Calculated properties

| Formula | Space group | Theory | Remark | Hole mass (harmonic mean over directions) [m_e] |
|---|---|---|---|---|
| Hf₂MoWO₁₀ | Pm | r2SCAN | doubtful | 2.792 |